First-principles data

Formula & Case & Functional & Result \\
\hline
isolated neutral Li–Sc diatomic system & lowest electronic state found & scalar-relativistic r2SCAN & energy gap between the two lowest electronic configurations found at 0.6 Å 0.72 eV; energy gap between the two lowest electronic configurations found at 1.2 Å 0.93 eV; energy gap between the two lowest electronic configurations found at 1.3 Å 0.80 eV; energy gap between the two lowest electronic configurations found at 1.4 Å 0.71 eV; energy gap between the two lowest electronic configurations found at 1.5 Å 0.65 eV; energy gap between the two lowest electronic configurations found at 1.6 Å 0.63 eV \\
isolated neutral Ar–Y diatomic system & lowest electronic state found & scalar-relativistic r2SCAN & energy gap between the two lowest electronic configurations found at 0.9 Å 0.01 eV; energy gap between the two lowest electronic configurations found at 1 Å 0.14 eV; energy gap between the two lowest electronic configurations found at 1.1 Å 0.06 eV; energy gap between the two lowest electronic configurations found at 1.2 Å 0.31 eV; energy gap between the two lowest electronic configurations found at 1.3 Å 0.50 eV; energy gap between the two lowest electronic configurations found at 1.4 Å 0.53 eV \\
isolated neutral H–Rb diatomic system & lowest electronic state found & scalar-relativistic r2SCAN & energy gap between the two lowest electronic configurations found at 0.35 Å 0.92 eV; energy gap between the two lowest electronic configurations found at 0.4 Å 0.85 eV; energy gap between the two lowest electronic configurations found at 0.45 Å 0.74 eV; energy gap between the two lowest electronic configurations found at 0.5 Å 0.61 eV; energy gap between the two lowest electronic configurations found at 0.6 Å 0.32 eV; energy gap between the two lowest electronic configurations found at 0.7 Å 0.02 eV \\
isolated neutral C–N diatomic system & lowest electronic state found & scalar-relativistic r2SCAN & energy gap between the two lowest electronic configurations found at 0.05 Å 0.78 eV; energy gap between the two lowest electronic configurations found at 0.1 Å 0.98 eV; energy gap between the two lowest electronic configurations found at 0.25 Å 0.88 eV; energy gap between the two lowest electronic configurations found at 0.3 Å 0.73 eV; energy gap between the two lowest electronic configurations found at 0.35 Å 0.66 eV; energy gap between the two lowest electronic configurations found at 0.4 Å 0.76 eV \\
isolated neutral As–Xe diatomic system & lowest electronic state found & scalar-relativistic r2SCAN & energy gap between the two lowest electronic configurations found at 0.3 Å 0.96 eV; energy gap between the two lowest electronic configurations found at 0.35 Å 0.36 eV; energy gap between the two lowest electronic configurations found at 0.4 Å 0.86 eV; energy gap between the two lowest electronic configurations found at 0.45 Å 0.97 eV; energy gap between the two lowest electronic configurations found at 0.5 Å 0.21 eV; energy gap between the two lowest electronic configurations found at 0.6 Å 0.52 eV \\
isolated neutral Mg–Sr diatomic system & lowest electronic state found & scalar-relativistic r2SCAN & energy gap between the two lowest electronic configurations found at 0.3 Å 0.97 eV; energy gap between the two lowest electronic configurations found at 0.35 Å 0.99 eV; energy gap between the two lowest electronic configurations found at 0.6 Å 0.49 eV; energy gap between the two lowest electronic configurations found at 0.7 Å 0.31 eV; energy gap between the two lowest electronic configurations found at 0.8 Å 0.59 eV; energy gap between the two lowest electronic configurations found at 0.9 Å 0.56 eV \\
an isolated pair of neutral In and Pt atoms & lowest electronic state found & scalar-relativistic r2SCAN & energy gap between the two lowest electronic configurations found at 1.3 Å 0.60 eV; energy gap between the two lowest electronic configurations found at 1.4 Å 0.58 eV; energy gap between the two lowest electronic configurations found at 2.2 Å 0.58 eV \\
isolated neutral Mo–Ir diatomic system & lowest electronic state found & scalar-relativistic r2SCAN & energy gap between the two lowest electronic configurations found at 0.35 Å 0.69 eV; energy gap between the two lowest electronic configurations found at 0.4 Å 0.03 eV; energy gap between the two lowest electronic configurations found at 0.45 Å 0.05 eV; energy gap between the two lowest electronic configurations found at 0.5 Å 0.89 eV; energy gap between the two lowest electronic configurations found at 0.6 Å 0.27 eV; energy gap between the two lowest electronic configurations found at 0.7 Å 0.16 eV \\
an isolated pair of neutral Sb and Os atoms & lowest electronic state found & scalar-relativistic r2SCAN & energy gap between the two lowest electronic configurations found at 1.3 Å 0.02 eV; energy gap between the two lowest electronic configurations found at 1.5 Å 0.62 eV; energy gap between the two lowest electronic configurations found at 2 Å 0.63 eV; energy gap between the two lowest electronic configurations found at 2.2 Å 0.27 eV \\
an isolated pair of neutral In and Te atoms & lowest electronic state found & scalar-relativistic r2SCAN & energy gap between the two lowest electronic configurations found at 0.5 Å 0.68 eV; energy gap between the two lowest electronic configurations found at 0.6 Å 0.80 eV; energy gap between the two lowest electronic configurations found at 0.7 Å 0.16 eV; energy gap between the two lowest electronic configurations found at 0.8 Å 0.11 eV; energy gap between the two lowest electronic configurations found at 0.9 Å 0.93 eV; energy gap between the two lowest electronic configurations found at 2.4 Å 0.76 eV \\
an isolated pair of neutral Cr and Sb atoms & lowest electronic state found & scalar-relativistic r2SCAN & energy gap between the two lowest electronic configurations found at 0.3 Å 0.14 eV; energy gap between the two lowest electronic configurations found at 0.45 Å 0.39 eV; energy gap between the two lowest electronic configurations found at 0.7 Å 0.77 eV; energy gap between the two lowest electronic configurations found at 0.8 Å 0.38 eV; energy gap between the two lowest electronic configurations found at 0.9 Å 0.39 eV; energy gap between the two lowest electronic configurations found at 1 Å 0.54 eV \\
isolated neutral Pt–Au diatomic system & lowest electronic state found & scalar-relativistic r2SCAN & energy gap between the two lowest electronic configurations found at 0.45 Å 0.78 eV; energy gap between the two lowest electronic configurations found at 0.8 Å 0.56 eV; energy gap between the two lowest electronic configurations found at 0.9 Å 0.08 eV; energy gap between the two lowest electronic configurations found at 1 Å 0.79 eV; energy gap between the two lowest electronic configurations found at 1.1 Å 0.38 eV; energy gap between the two lowest electronic configurations found at 1.2 Å 0.15 eV \\
an isolated pair of neutral B and Ga atoms & lowest electronic state found & scalar-relativistic r2SCAN & energy gap between the two lowest electronic configurations found at 1.1 Å 0.15 eV; energy gap between the two lowest electronic configurations found at 1.2 Å 0.22 eV; energy gap between the two lowest electronic configurations found at 1.3 Å 0.62 eV; energy gap between the two lowest electronic configurations found at 1.4 Å 0.79 eV; energy gap between the two lowest electronic configurations found at 1.5 Å 0.73 eV; energy gap between the two lowest electronic configurations found at 1.6 Å 0.75 eV \\
isolated neutral He–Rb diatomic system & lowest electronic state found & scalar-relativistic r2SCAN & energy gap between the two lowest electronic configurations found at 0.07 Å 0.16 eV; energy gap between the two lowest electronic configurations found at 0.1 Å 0.40 eV; energy gap between the two lowest electronic configurations found at 0.125 Å 0.71 eV; energy gap between the two lowest electronic configurations found at 0.15 Å 0.88 eV; energy gap between the two lowest electronic configurations found at 0.2 Å 0.75 eV; energy gap between the two lowest electronic configurations found at 0.25 Å 0.58 eV \\
isolated neutral Mg–Tl diatomic system & lowest electronic state found & scalar-relativistic r2SCAN & energy gap between the two lowest electronic configurations found at 1.4 Å 0.79 eV; energy gap between the two lowest electronic configurations found at 1.5 Å 0.62 eV; energy gap between the two lowest electronic configurations found at 1.6 Å 0.46 eV; energy gap between the two lowest electronic configurations found at 1.8 Å 0.11 eV; energy gap between the two lowest electronic configurations found at 2 Å 0.24 eV; energy gap between the two lowest electronic configurations found at 2.2 Å 0.59 eV \\
isolated neutral Mg–Zn diatomic system & lowest electronic state found & scalar-relativistic r2SCAN & energy gap between the two lowest electronic configurations found at 1.1 Å 0.01 eV; energy gap between the two lowest electronic configurations found at 1.2 Å 0.24 eV; energy gap between the two lowest electronic configurations found at 1.3 Å 0.45 eV; energy gap between the two lowest electronic configurations found at 1.4 Å 0.64 eV; energy gap between the two lowest electronic configurations found at 1.5 Å 0.52 eV; energy gap between the two lowest electronic configurations found at 1.6 Å 0.34 eV \\
isolated neutral Sc–Hf diatomic system & lowest electronic state found & scalar-relativistic r2SCAN & energy gap between the two lowest electronic configurations found at 0.9 Å 0.12 eV; energy gap between the two lowest electronic configurations found at 1 Å 0.29 eV; energy gap between the two lowest electronic configurations found at 1.1 Å 0.77 eV; energy gap between the two lowest electronic configurations found at 1.2 Å 0.42 eV; energy gap between the two lowest electronic configurations found at 1.3 Å 0.06 eV; energy gap between the two lowest electronic configurations found at 1.4 Å 0.27 eV \\
isolated neutral Ti–Bi diatomic system & lowest electronic state found & scalar-relativistic r2SCAN & energy gap between the two lowest electronic configurations found at 2.2 Å 0.22 eV; energy gap between the two lowest electronic configurations found at 2.4 Å 0.19 eV \\
isolated neutral Rb–Sr diatomic system & lowest electronic state found & scalar-relativistic r2SCAN & energy gap between the two lowest electronic configurations found at 1 Å 0.79 eV; energy gap between the two lowest electronic configurations found at 1.1 Å 0.23 eV; energy gap between the two lowest electronic configurations found at 1.2 Å 0.19 eV; energy gap between the two lowest electronic configurations found at 1.3 Å 0.12 eV; energy gap between the two lowest electronic configurations found at 1.4 Å 0.58 eV; energy gap between the two lowest electronic configurations found at 1.5 Å 0.44 eV \\
an isolated pair of neutral Mg and Ge atoms & lowest electronic state found & scalar-relativistic r2SCAN & energy gap between the two lowest electronic configurations found at 1.3 Å 0.46 eV; energy gap between the two lowest electronic configurations found at 1.4 Å 0.19 eV; energy gap between the two lowest electronic configurations found at 1.5 Å 0.10 eV; energy gap between the two lowest electronic configurations found at 1.6 Å 0.40 eV; energy gap between the two lowest electronic configurations found at 1.8 Å 0.97 eV \\
isolated neutral Mg–K diatomic system & lowest electronic state found & scalar-relativistic r2SCAN & energy gap between the two lowest electronic configurations found at 2 Å 0.33 eV; energy gap between the two lowest electronic configurations found at 2.2 Å 0.21 eV; energy gap between the two lowest electronic configurations found at 2.4 Å 0.07 eV; energy gap between the two lowest electronic configurations found at 2.6 Å 0.08 eV; energy gap between the two lowest electronic configurations found at 2.8 Å 0.24 eV; energy gap between the two lowest electronic configurations found at 3 Å 0.38 eV \\
an isolated pair of neutral O and La atoms & lowest electronic state found & scalar-relativistic r2SCAN & energy gap between the two lowest electronic configurations found at 0.9 Å 0.53 eV; energy gap between the two lowest electronic configurations found at 1 Å 0.67 eV; energy gap between the two lowest electronic configurations found at 1.1 Å 0.75 eV; energy gap between the two lowest electronic configurations found at 1.2 Å 0.83 eV; energy gap between the two lowest electronic configurations found at 1.3 Å 0.88 eV; energy gap between the two lowest electronic configurations found at 1.5 Å 0.92 eV \\
an isolated pair of neutral Ti and Ta atoms & lowest electronic state found & scalar-relativistic r2SCAN & energy gap between the two lowest electronic configurations found at 0.8 Å 0.87 eV; energy gap between the two lowest electronic configurations found at 1.1 Å 0.16 eV; energy gap between the two lowest electronic configurations found at 1.2 Å 0.66 eV; energy gap between the two lowest electronic configurations found at 1.4 Å 0.55 eV; energy gap between the two lowest electronic configurations found at 1.5 Å 0.08 eV; energy gap between the two lowest electronic configurations found at 1.6 Å 0.48 eV \\
an isolated pair of neutral Ga and Bi atoms & lowest electronic state found & scalar-relativistic r2SCAN & energy gap between the two lowest electronic configurations found at 0.35 Å 0.24 eV; energy gap between the two lowest electronic configurations found at 0.4 Å 0.80 eV; energy gap between the two lowest electronic configurations found at 0.45 Å 0.87 eV; energy gap between the two lowest electronic configurations found at 0.5 Å 0.19 eV; energy gap between the two lowest electronic configurations found at 0.6 Å 0.03 eV; energy gap between the two lowest electronic configurations found at 0.7 Å 0.72 eV \\
isolated neutral Co–Au diatomic system & lowest electronic state found & scalar-relativistic r2SCAN & energy gap between the two lowest electronic configurations found at 1.2 Å 0.03 eV; energy gap between the two lowest electronic configurations found at 1.3 Å 0.02 eV; energy gap between the two lowest electronic configurations found at 1.4 Å 0.20 eV; energy gap between the two lowest electronic configurations found at 1.5 Å 0.20 eV; energy gap between the two lowest electronic configurations found at 1.6 Å 0.03 eV; energy gap between the two lowest electronic configurations found at 1.8 Å 0.15 eV \\
isolated neutral Sr–Xe diatomic system & lowest electronic state found & scalar-relativistic r2SCAN & energy gap between the two lowest electronic configurations found at 0.35 Å 0.72 eV; energy gap between the two lowest electronic configurations found at 0.4 Å 0.07 eV; energy gap between the two lowest electronic configurations found at 0.5 Å 0.36 eV; energy gap between the two lowest electronic configurations found at 0.6 Å 0.35 eV; energy gap between the two lowest electronic configurations found at 1 Å 0.92 eV; energy gap between the two lowest electronic configurations found at 1.1 Å 0.13 eV \\
an isolated pair of neutral V and Os atoms & lowest electronic state found & scalar-relativistic r2SCAN & energy gap between the two lowest electronic configurations found at 0.3 Å 0.92 eV; energy gap between the two lowest electronic configurations found at 0.35 Å 0.84 eV; energy gap between the two lowest electronic configurations found at 0.4 Å 0.61 eV; energy gap between the two lowest electronic configurations found at 0.45 Å 0.08 eV; energy gap between the two lowest electronic configurations found at 0.5 Å 0.02 eV; energy gap between the two lowest electronic configurations found at 0.6 Å 0.74 eV \\
isolated neutral B–Sc diatomic system & lowest electronic state found & scalar-relativistic r2SCAN & energy gap between the two lowest electronic configurations found at 0.35 Å 0.68 eV; energy gap between the two lowest electronic configurations found at 1.4 Å 0.62 eV; energy gap between the two lowest electronic configurations found at 1.5 Å 0.32 eV; energy gap between the two lowest electronic configurations found at 1.6 Å 0.02 eV; energy gap between the two lowest electronic configurations found at 1.8 Å 0.26 eV \\
isolated neutral Ca–Tl diatomic system & lowest electronic state found & scalar-relativistic r2SCAN & energy gap between the two lowest electronic configurations found at 1.5 Å 0.23 eV; energy gap between the two lowest electronic configurations found at 1.6 Å 0.37 eV; energy gap between the two lowest electronic configurations found at 1.8 Å 0.62 eV; energy gap between the two lowest electronic configurations found at 2 Å 0.90 eV; energy gap between the two lowest electronic configurations found at 2.2 Å 0.95 eV; energy gap between the two lowest electronic configurations found at 2.4 Å 0.55 eV \\
isolated neutral Se–Sb diatomic system & lowest electronic state found & scalar-relativistic r2SCAN & energy gap between the two lowest electronic configurations found at 0.3 Å 0.27 eV; energy gap between the two lowest electronic configurations found at 0.35 Å 0.24 eV; energy gap between the two lowest electronic configurations found at 0.4 Å 0.02 eV; energy gap between the two lowest electronic configurations found at 0.45 Å 0.09 eV; energy gap between the two lowest electronic configurations found at 0.6 Å 0.03 eV; energy gap between the two lowest electronic configurations found at 0.7 Å 0.11 eV \\
an isolated pair of neutral H and Ta atoms & lowest electronic state found & scalar-relativistic r2SCAN & energy gap between the two lowest electronic configurations found at 0.3 Å 0.45 eV; energy gap between the two lowest electronic configurations found at 0.35 Å 0.32 eV; energy gap between the two lowest electronic configurations found at 0.4 Å 0.11 eV; energy gap between the two lowest electronic configurations found at 0.45 Å 0.08 eV; energy gap between the two lowest electronic configurations found at 0.5 Å 0.30 eV; energy gap between the two lowest electronic configurations found at 0.6 Å 0.02 eV \\
isolated neutral La–Lu diatomic system & lowest electronic state found & scalar-relativistic r2SCAN & energy gap between the two lowest electronic configurations found at 2 Å 0.12 eV; energy gap between the two lowest electronic configurations found at 2.2 Å 0.09 eV; energy gap between the two lowest electronic configurations found at 2.4 Å 0.07 eV; energy gap between the two lowest electronic configurations found at 2.6 Å 0.17 eV \\